First-principles data

HSE predicts that a substitutional Pb impurity at the Hf site in monoclinic HfO2 (net spin 1 μB at charge -1 and 0 μB at charge -2) (remark: one charge is never the lowest (negative U); such values missed their lab check) has an E_rel (q = -1, from the q = -2 geometry) of 1.01 eV, a Huang–Rhys factor in charge state -1, starting from the geometry of charge state -2 of 19, an effective vibrational energy ħΩ of the charge -1 state along the -1/-2 configuration coordinate of 47 meV, an E_rel (q = -2, from the q = -1 geometry) of 1.06 eV, a Huang–Rhys factor in charge state -2, starting from the geometry of charge state -1 of 20 and an effective vibrational energy ħΩ of the charge -2 state along the -1/-2 configuration coordinate of 46 meV.
DD-r2SCAN predicts that C in an interstitial position in β-Si3N4 [P63/m] (net spin 1 μB at charge -3 and 0 μB at charge -4, in a metastable form at charge -3) (remark: one charge is never the lowest (negative U); the same atoms are lower as another defect; an unsure charge correction; such values missed their lab check) has an E_rel (q = -3, from the q = -4 geometry) of 1.37 eV, a Huang–Rhys factor in charge state -3, starting from the geometry of charge state -4 of 20, an effective vibrational energy ħΩ of the charge -3 state along the -3/-4 configuration coordinate of 64 meV, an E_rel (q = -4, from the q = -3 geometry) of 1.68 eV, a Huang–Rhys factor in charge state -4, starting from the geometry of charge state -3 of 20 and an effective vibrational energy ħΩ of the charge -4 state along the -3/-4 configuration coordinate of 80 meV.
r²SCAN gives Hg on Zr's site in monoclinic ZrO2 [P21/c] (net spin 0 μB at charge 0 and 1 μB at charge -1, in a metastable form at charge -1) (remark: one charge is never the lowest (negative U); such values missed their lab check) an E_rel (q = -1, from the q = 0 geometry) of 3.86 eV.
DD-r2SCAN gives Pd on Si's site in zinc-blende SiGe [F-43m] (an ordered alloy, net spin 1 μB at charge -1 and 0 μB at charge -2) (remark: the spin is unsure; such values missed their lab check) an E_rel (q = -1, from the q = -2 geometry) of 0.15 eV, a Huang–Rhys factor in charge state -1, starting from the geometry of charge state -2 of 13, an effective vibrational energy ħΩ of the charge -1 state along the -1/-2 configuration coordinate of 12 meV, an E_rel (q = -2, from the q = -1 geometry) of 0.10 eV, a Huang–Rhys factor in charge state -2, starting from the geometry of charge state -1 of 12 and an effective vibrational energy ħΩ of the charge -2 state along the -1/-2 configuration coordinate of 9 meV.
HISS predicts that a Zn substitutional in c-Si (net spin 1 μB at charge -1 and 0 μB at charge -2) (remark: this level is far from its measurements; such values missed their lab check) has an E_rel (q = -1, from the q = -2 geometry) of 0.18 eV, a Huang–Rhys factor in charge state -1, starting from the geometry of charge state -2 of 7.4, an effective vibrational energy ħΩ of the charge -1 state along the -1/-2 configuration coordinate of 24 meV, an E_rel (q = -2, from the q = -1 geometry) of 0.22 eV, a Huang–Rhys factor in charge state -2, starting from the geometry of charge state -1 of 7.2 and an effective vibrational energy ħΩ of the charge -2 state along the -1/-2 configuration coordinate of 30 meV.
r²SCAN predicts that a substitutional C impurity at the O site in alpha-quartz SiO2 [P3221] (net spin 1 μB at charge +1 and 2 μB at charge 0, in a metastable form at charge +1) (remark: one charge is never the lowest (negative U); from an extrapolated curve; such values missed their lab check) has an E_rel (q = +1, from the q = 0 geometry) of 0.90 eV and a Huang–Rhys factor in charge state +1, starting from the geometry of charge state 0 of 20.
r²SCAN predicts that the N vacancy in wurtzite GaN (net spin 0 μB at charge +1 and 1 μB at charge 0) (remark: one charge would lose its carrier to a band; such values missed their lab check) has an E_rel (q = +1, from the q = 0 geometry) of 0.73 eV, a Huang–Rhys factor in charge state +1, starting from the geometry of charge state 0 of 26, an effective vibrational energy ħΩ of the charge +1 state along the +1/0 configuration coordinate of 24 meV, an effective vibrational energy ħΩ of the charge 0 state along the +1/0 configuration coordinate of 24 meV and a 0 K emission peak width (FWHM) for capture of a VBM hole by the 0 charge state of 0.39 eV.
HSE predicts that a substitutional S impurity at the O site in bixbyite In2O3 [Ia-3] (net spin 0 μB at charge +4 and 1 μB at charge +3, in a metastable form at charge +4) (remark: the same atoms are lower as another defect; one charge is never the lowest (negative U); from an extrapolated curve; such values missed their lab check) has an E_rel (q = +4, from the q = +3 geometry) of 1.95 eV and an E_rel (q = +3, from the q = +4 geometry) of 2.94 eV.
DD-r2SCAN gives a Co substitutional in diamond-cubic Ge (net spin 2 μB at charge -1 and 3 μB at charge -2) (remark: depends on the cell's size; this level is far from its measurements; such values missed their lab check) an E_rel (q = -1, from the q = -2 geometry) of 0.03 eV, a Huang–Rhys factor in charge state -1, starting from the geometry of charge state -2 of 2.0, an effective vibrational energy ħΩ of the charge -1 state along the -1/-2 configuration coordinate of 13 meV, an E_rel (q = -2, from the q = -1 geometry) of 0.03 eV, a Huang–Rhys factor in charge state -2, starting from the geometry of charge state -1 of 2.2 and an effective vibrational energy ħΩ of the charge -2 state along the -1/-2 configuration coordinate of 15 meV.
r²SCAN predicts that the vacancy–Hf complex (V_O–Hf_In) in monoclinic ZnGaInO4 [P2/m] (with its cations ordered, on the In site with 6 O neighbours at a mean 2.19 Å and the O site with 3 In + 1 Zn neighbours at a mean 2.12 Å, net spin 1 μB at charge +2 and 0 μB at charge +1, in a metastable form at charge +2) (remark: one charge is never the lowest (negative U); the pair isn't bound at some charges; such values missed their lab check) has an E_rel (q = +2, from the q = +1 geometry) of 1.12 eV.
HSE gives a substitutional Br impurity at the O site in alpha-Al2O3 (net spin 1 μB at charge 0 and 0 μB at charge -1) (remark: one charge is never the lowest (negative U); such values missed their lab check) an E_rel (q = 0, from the q = -1 geometry) of 1.86 eV, a Huang–Rhys factor in charge state 0, starting from the geometry of charge state -1 of 30, an effective vibrational energy ħΩ of the charge 0 state along the 0/-1 configuration coordinate of 55 meV, an effective vibrational energy ħΩ of the charge -1 state along the 0/-1 configuration coordinate of 61 meV and a 0 K emission peak width (FWHM) for capture of a VBM hole by the -1 charge state of 0.85 eV.
DD-r2SCAN gives Si on N's site in wurtzite AlN [P63mc] (net spin 1 μB at charge 0 and 0 μB at charge -1) (remark: such values missed their lab check) an E_rel (q = 0, from the q = -1 geometry) of 0.72 eV, a Huang–Rhys factor in charge state 0, starting from the geometry of charge state -1 of 12, an effective vibrational energy ħΩ of the charge 0 state along the 0/-1 configuration coordinate of 48 meV, an E_rel (q = -1, from the q = 0 geometry) of 0.73 eV, a Huang–Rhys factor in charge state -1, starting from the geometry of charge state 0 of 13 and an effective vibrational energy ħΩ of the charge -1 state along the 0/-1 configuration coordinate of 49 meV.
HISS predicts that a substitutional Mn impurity at the Hf site in monoclinic ZrHfO4 [Pc] (net spin 3 μB at charge 0 and 4 μB at charge -1) (remark: such values missed their lab check) has an E_rel (q = 0, from the q = -1 geometry) of 1.39 eV, a Huang–Rhys factor in charge state 0, starting from the geometry of charge state -1 of 31, an effective vibrational energy ħΩ of the charge 0 state along the 0/-1 configuration coordinate of 40 meV, an E_rel (q = -1, from the q = 0 geometry) of 1.71 eV, a Huang–Rhys factor in charge state -1, starting from the geometry of charge state 0 of 45 and an effective vibrational energy ħΩ of the charge -1 state along the 0/-1 configuration coordinate of 35 meV.
HISS gives the vacancy–vacancy complex (V_Si–V_C) in 4H-SiC (on the hexagonal site of C and the quasi-cubic site of Si, net spin 0 μB at charge -2 and 1 μB at charge -3) (remark: such values missed their lab check) an E_rel (q = -2, from the q = -3 geometry) of 0.56 eV, a Huang–Rhys factor in charge state -2, starting from the geometry of charge state -3 of 13, an effective vibrational energy ħΩ of the charge -2 state along the -2/-3 configuration coordinate of 38 meV, an E_rel (q = -3, from the q = -2 geometry) of 0.55 eV, a Huang–Rhys factor in charge state -3, starting from the geometry of charge state -2 of 12 and an effective vibrational energy ħΩ of the charge -3 state along the -2/-3 configuration coordinate of 39 meV.
HSE predicts that a substitutional Co impurity at the B site in cubic BAs (net spin 2 μB at charge 0 and 3 μB at charge -1) (remark: such values missed their lab check) has an E_rel (q = 0, from the q = -1 geometry) of 0.07 eV, a Huang–Rhys factor in charge state 0, starting from the geometry of charge state -1 of 3.3, an effective vibrational energy ħΩ of the charge 0 state along the 0/-1 configuration coordinate of 22 meV, an E_rel (q = -1, from the q = 0 geometry) of 0.09 eV, a Huang–Rhys factor in charge state -1, starting from the geometry of charge state 0 of 3.7 and an effective vibrational energy ħΩ of the charge -1 state along the 0/-1 configuration coordinate of 23 meV.